SCAN run on triclinic CaMgMo2N6 (space group P1), under biaxial strain of +1% in the (010) plane finished: effective mass of electrons = 0.81 m_e
TASK run on rhombohedral BaLa2O6Pb (space group R-3) finished: effective mass of electrons = 0.85 m_e
LDA run on tetragonal FLiPbSe (space group P4/nmm) finished: effective mass of electrons = 0.29 m_e
rVV10 run on SnF4 (space group C2/c) finished: effective mass of electrons = 0.42 m_e
mTASK run on monoclinic CaO3Sb (space group C2/m), in the unit cell of SrSbO3 finished: effective mass of electrons = 0.39 m_e
r²SCAN run on monoclinic Ga2O7Si2 (space group C2/m) finished: effective mass of electrons = 0.40 m_e
r²SCAN run on monoclinic O8SSeTe2 (space group Cm), +1% uniaxial strain parallel to [010] finished: effective mass of electrons = 0.54 m_e
r²SCAN run on trigonal B2BaBe2F2O6Zn (space group P-3), at 2 gigapascals finished: effective mass of electrons = 0.61 m_e
TASK run on triclinic C3H5NTe2 (space group P-1) (remark: doubtful) finished: effective mass of electrons = 1.45 m_e
r²SCAN run on tetragonal yttrium niobate (space group I4_1/a), under biaxial strain of -1% in the (001) plane finished: effective mass of electrons = 2.26 m_e
PBEsol run on orthorhombic ordered Mg0.4Cd0.4Zn0.2Se (space group Imm2) finished: effective mass of electrons = 0.12 m_e
MGGAC run on tetragonal MgNa2S4Sn (space group I-4) finished: effective mass of electrons = 0.44 m_e
r²SCAN run on orthorhombic sulphur dioxide (space group Aea2), at 1.5 gigapascals finished: effective mass of electrons = 2.29 m_e
PBEsol run on Ag2O3 (space group Fdd2), -2% biaxial strain in the (100) plane finished: effective mass of electrons = 0.91 m_e
rVV10 run on monoclinic C2H4N4 (space group P2_1/c), at 1 gigapascals finished: effective mass of electrons = 1.06 m_e
r²SCAN+rVV10 run on hexagonal ordered W0.5Mo0.5SSe (space group P-6m2) finished: effective mass of electrons = 0.59 m_e
HSE06+D3 run on SnGeS2Se2 (space group Cm), +2% biaxial strain in the (100) plane, other dimensions held (remark: doubtful) finished: effective mass of electrons = 0.36 m_e
r²SCAN+rVV10 run on rhombohedral AlGe2O6Ta (space group R-3), 100% unlike-species pairs, R-3 ordering finished: effective mass of electrons = 1.53 m_e
PBEsol run on Sc5GaN6 (space group C2/m), +3% biaxial strain in the (001) plane, other dimensions held finished: effective mass of electrons = 0.29 m_e
PBEsol run on Ca4NiO6 (space group R-3c) finished: effective mass of electrons = 1.68 m_e
HSE06 run on monoclinic AcLaSeTe3Tl2 (space group C2/m), under biaxial strain of -0.5% in the (001) plane finished: effective mass of electrons = 0.64 m_e
LDA run on rhombohedral indium(III) fluoride (space group R-3c) finished: effective mass of electrons = 0.69 m_e
LAK run on cubic Mg6O8Ti (space group Fm-3m), -1% uniaxial strain parallel to [001] (remark: doubtful) finished: effective mass of electrons = 3.18 m_e
HSE06 run on tetragonal Ca2GaNaO4 (space group I-42m) finished: effective mass of electrons = 0.40 m_e